Computed values

compound; symmetry; system; theory; remark; result
K2AgCoF6; Fm-3m; -; GGA-PBE; -; cell volume per atom 15.7 A^3/atom
LaPbAlNbO6; F-43m, #216; (111) plane strained biaxially by +2%; GGA-PBE; -; "D(E) averaged from about 0.2 eV below to about 0.2 eV above EF 0.518 states/eV per atom; total energy per atom referenced to zero strain 6.087 meV per atom; average in-plane stress (tensile positive) 4.321 GPa"
ordered In0.8Al0.2P; Imm2, #44; -; GGA-PBE; -; electron band mass 0.07 m0
SnGe3Si2N8; Pm; -; MACE-MPA-0 (machine-learned potential); without LO-TO splitting; highest phonon wavenumber at q = 0 (without LO–TO splitting) 896 cm-1
SnPbZr2O6; Pmm2, #25; -; MACE-MPA-0 (machine-learned potential); without LO-TO splitting; highest phonon wavenumber at q = 0 (without LO–TO splitting) 664 cm-1
SnPtS2Se2; Pm, #6; (001) in-plane biaxial strain of +4.5%, no out-of-plane cell relaxation; PET-OMAD-S+D3(BJ) (machine-learned potential); doubtful: it relaxed to a cell whose proportions differ from the given one's by over 8%; "total energy per atom referenced to zero strain 48.97 meV per atom; average in-plane stress (tensile positive) 8.092 GPa"
ordered Sc0.5Ga0.5N; P3m1, #156; -; SevenNet-0 (machine-learned potential); -; cell volume per atom 13.3 A^3/atom
Mo4N3; I4/mmm; -; MACE-MPA-0 (machine-learned potential); -; cell volume per atom 11.2 A^3/atom
ordered Hf0.5Zr0.5N; P4/mmm, #123; (001) plane strained biaxially by +1.6%; PET-MAD-S 1.6 (machine-learned potential); -; cell volume per atom 12.2 A^3/atom
AlH3; R-3c; -0.75% biaxial strain in the (10-10) plane; GGA-PBEsol; without LO-TO splitting; highest phonon wavenumber at q = 0 (without LO–TO splitting) 1945 cm-1
FeNbS2Se2; P-6m2; -; optB86b-vdW; -; net magnetic moment μ 0.24 μB per atom
Ta2VN3; P-6, #174; (0001) in-plane biaxial strain of -2.25%, no out-of-plane cell relaxation; PET-OMat-S (machine-learned potential); -; "total energy per atom referenced to zero strain 24.29 meV per atom; average in-plane stress (tensile positive) -16.92 GPa"